First-principles data

Cd2Hg3S2Te3 in #160
functional: HSE06
calculated band gap: 0.00 eV

Cs4Mg2Cd2SbAs3 in #42
functional: LDA
formation energy: -0.67 eV per atom

Ta2Mn7FeCd2 in #6
functional: MACE-MPA-0 (machine-learned potential)
shear modulus (Hill average): 64.84 GPa
Young's modulus (Hill average): 172.9 GPa
highest zone-centre vibration of the computed cell: 247.0 cm⁻¹
energy of mixing from TaFe4Cd and TaMn4Cd in the F-43m structure: 21.30 meV/atom
Poisson's ratio (Hill average): 0.334
longitudinal speed of sound in a polycrystal: 4.961 km/s

Rh8Co in #139, (100)-oriented surface, 8.0 Å thick film
functional: r2SCAN
remark: not the ground state
work function: 4.33 eV

quicklime
functional: SevenNet-0 (machine-learned potential)
longitudinal speed of sound in a polycrystal: 7.711 km/s
transverse speed of sound in a polycrystal: 4.570 km/s
elastic Debye temperature: 622.9 K
measured: longitudinal speed of sound = 8.211 km/s (rock salt, single crystal, 298 K, Hill average from single-crystal constants, ultrasonic pulse), transverse speed of sound = 4.739 km/s (rock salt, 273 K, Hill average of single-crystal constants, ultrasonic pulse), Debye temperature = 673 K (rock salt, single crystal, 298 K, from elastic constants, Hill average from single-crystal constants)

LiCu2TaS4 in #111
functional: PBEsol
density: 4.140 g/cm³
mean distance to the nearest neighbour: 2.332 Å
lattice constant a: 5.445 Å
lattice constant c: 5.997 Å
mean distance from S to its 4 nearest neighbours: 2.370 Å

PdNiSn2 in P-3m1, (10-10) surface, 6.9 Å film
functional: HSE06
remark: doubtful
work function: 4.24 eV

orthorhombic lanthanum tantalate, Rh_Ta, site fraction 1/4
functional: CAM-B3LYP
net spin moment of the cell: 2 μB
largest spin moment on one atom: 0.867 μB

YMo4Cu3O12 in #204
functional: r2SCAN
density of states within about 0.4 eV of the Fermi level: 0.514 states/eV per atom

SrMg2P2O8 in #147
functional: r2SCAN+rVV10
formation energy: -2.96 eV per atom

AuSn2Bi in #166, (11-20)-oriented surface, 4.2 Å thick film
functional: rMS-RPBEl
work function: 4.27 eV

MgCdHg2S4 in #115
functional: rev-vdW-DF2
calculated band gap: 0.56 eV

SrZrGe2O7 in C2, Ga substituting for Ge, 1 in 6
functional: HSE06
lattice constant a: 7.197 Å
lattice constant b: 8.999 Å
lattice constant c: 4.879 Å
mean distance from the doped site to its 4 nearest neighbours: 1.838 Å
change in volume per atom: 1.293 %

ZrPd7As2 in #139, (100)-oriented surface, 6.1 Å thick film
functional: vdW-DF2
density of states within about 0.2 eV of the Fermi level: 0.615 states/eV per atom

Co2HfCSi in #63, O_i^0, 30-atom simulation cell
functional: SOGGA
density of states within about 0.4 eV of the Fermi level: 0.686 states/eV per atom

Mg2CrMn3S8 in #166, As_S (next to 1 Mg and 3 Mn), site fraction 1/16
functional: LDA
density of states within about 0.4 eV of the Fermi level: 0.355 states/eV per atom
spin polarisation near the Fermi level: 72.99 %
net spin moment of the cell: 28.99 μB
largest spin moment on one atom: 4.142 μB